First-principles data

* hydroxylated (001) surface of monoclinic ZrO<sub>2</sub> with 7.5 bridging OH groups per nm², surface O atom (bonded to 2 Zr, and to Hf of the adsorbate; 0.2 Å below the adsorbate-free surface's top heavy atom; O-Zr 2.14 to 2.17 Å, O-adsorbate Hf 2.00 Å) beside the adsorbed product of the step O-H* + O-Hf(C5H5)(NMe2)2* → (O)2Hf(C5H5)(NMe2)* + HNMe2 (earlier: HfCp(NMe2)3 binds at O-H and loses NMe2 as HNMe2), coverage 0.93 per nm²: PBEsol ΔSCF on r²SCAN+rVV10 geometries (remark: its lab check passed, but had no case like this; the product may have lower forms) O 1s binding energy (referenced to the vacuum level of the adsorbate-free surface, calibrated to one measured line) 535.68 eV, O 1s BE shift from the substrate signal 0.55 eV
* amorphous HfO<sub>2</sub> with a surface fluorine density of 6.7 nm⁻², O atom (bonded to C, and to Hf of the surface; accepting an H bond from O) of intact adsorbed hexafluoroacetylacetone (enol), coverage 0.84 per nm²: r²SCAN ΔSCF on r²SCAN+rVV10 geometries (remark: its lab check passed, but had no case like this; one small patch, and a learned potential made the glass; the surface is metastable, as it has a lower form; a bond of the surface opens) O 1s binding energy (referenced to the vacuum level of the adsorbate-free surface, calibrated to one measured line) 537.20 eV, O 1s BE shift from the substrate signal 1.57 eV, initial-state O 1s chemical shift referenced to the substrate signal 0.69 eV, ΔBE_final(O 1s) vs. substrate peak 0.88 eV
* hydroxylated hexagonal La2O3(0001), with 10.0 OH per nm², surface O atom (bonded to 2 La, and to Zr of the adsorbate; 0.3 Å below the adsorbate-free surface's top heavy atom) beside the adsorbed product of the step O-H* + Zr(NMe2)4 → O-Zr(NMe2)3* + HNMe2, coverage 0.83 per nm²: PBEsol ΔSCF on r²SCAN+rVV10 geometries (remark: its lab check passed, but had no case like this; one of several forms of this termination; the surface is metastable, as it has a lower form; the product may have lower forms; a little less sure, as it converged slowly) O 1s binding energy (referenced to the vacuum level of the adsorbate-free surface, calibrated to one measured line) 532.52 eV
* α-cristobalite SiO<sub>2</sub>(101) surface with 4.9 single silanol groups per nm², surface O atom (bonded to Si, and to Fe of the adsorbate; 0.3 Å below the adsorbate-free surface's top heavy atom) beside the adsorbed product of the step O-H* + Fe(iPr-amd)2 → O-Fe(iPr-amd)* + HiPr-amd (iPr-amd = N,N'-diisopropylacetamidinato), coverage 0.61 per nm²: r²SCAN ΔSCF on r²SCAN+rVV10 geometries (remark: its lab check passed, but had no case like this; the product may have lower forms) O 1s binding energy (referenced to the vacuum level of the adsorbate-free surface, calibrated to one measured line) 535.91 eV, O 1s BE shift from the substrate signal -2.06 eV, initial-state O 1s chemical shift referenced to the substrate signal -1.42 eV, ΔBE_final(O 1s) vs. substrate peak -0.64 eV
* hydroxylated α-Al2O3(0001), with 5.1 terminal OH and 5.1 bridging OH per nm², O atom (bonded to H and C, and to Al of the surface; donating an H bond to O) of intact adsorbed EtOH, coverage 0.73 per nm²: PBEsol ΔSCF on r²SCAN+rVV10 geometries (remark: a bond of the surface opens) O 1s binding energy (referenced to the vacuum level of the adsorbate-free surface, calibrated to one measured line) 539.84 eV, O 1s BE shift from the substrate signal 3.33 eV
* bare β-Ga2O3(010), O atom (bonded to H and C; donating an H bond to O) of intact adsorbed acetylacetone (enol), coverage 0.73 per nm²: PBEsol ΔSCF on r²SCAN+rVV10 geometries (remark: its lab check passed, but had no case like this; the surface is metastable, as it has a lower form; at best metastable, as a reacted form is lower; a bond of the surface opens) O 1s binding energy (referenced to the vacuum level of the adsorbate-free surface, calibrated to one measured line) 537.40 eV, O 1s BE shift from the substrate signal 0.97 eV
* (OH + H)/Si(100)-(2×1) (one pair per dimer, all OH on one side of the row), surface O atom (bonded to H and Si, and to Ti of the adsorbate; level with the adsorbate-free surface's top heavy atom) beside intact adsorbed Ti(OMe)4, coverage 0.85 per nm²: HSE06 ΔSCF on r²SCAN+rVV10 geometries (remark: its lab check passed, but had no case like this; the surface is metastable, as it has a lower form; at best metastable, as a reacted form is lower) O 1s binding energy (referenced to the vacuum level of the adsorbate-free surface, calibrated to one measured line) 536.91 eV
* hydroxylated w-ZnO(0001) with a bridging OH coverage of 5.6 nm⁻², surface O atom (bonded to 2 H and Zn; donating 2 H bonds to O; 0.7 Å above the adsorbate-free surface's top heavy atom) beside intact adsorbed Mo(CO)6, coverage 0.92 per nm²: PBEsol ΔSCF on r²SCAN+rVV10 geometries (remark: its lab check passed, but had no case like this; the slab has an unscreened polarization field; the slab's own field lowers the top's lines by roughly 0.2 eV against the substrate's; a bond of the surface opens) O 1s binding energy (referenced to the vacuum level of the adsorbate-free surface, calibrated to one measured line) 536.01 eV, O 1s BE shift from the substrate signal 2.49 eV
* clean (101)-oriented anatase-type TiO<sub>2</sub> surface, O atom (bonded to C) of intact adsorbed CoCp(CO)2, coverage 0.86 per nm²: PBEsol ΔSCF on r²SCAN+rVV10 geometries (remark: its lab check passed, but had no case like this) O 1s binding energy (referenced to the vacuum level of the adsorbate-free surface, calibrated to one measured line) 538.86 eV, O 1s BE shift from the substrate signal 3.19 eV
* Ru(0001), with a quarter layer of O in hcp hollows (2×2), O atom (bonded to C and Hf, and to Ru of the surface) of intact adsorbed Hf(MeCp)2Me(OMe), coverage 0.57 per nm²: RPBE ΔSCF on r²SCAN+rVV10 geometries (remark: its lab check passed, but had no case like this; at best metastable, as a reacted form is lower) O 1s binding energy (referenced to the Fermi level, calibrated to one measured line) 530.68 eV
* bare Pt(111), O atom (in C5MoO5; bonded to C; O-C 1.13 Å) of reacted Mo(CO)6 (split into C5MoO5 (on Pt) and CO (on Pt)), coverage 0.94 per nm²: r²SCAN ΔSCF on r²SCAN+rVV10 geometries (remark: its lab check passed, but had no case like this; other products may be lower; a charge-transfer final state, so the main line may lie higher) O 1s binding energy (referenced to the Fermi level, calibrated to one measured line) 532.63 eV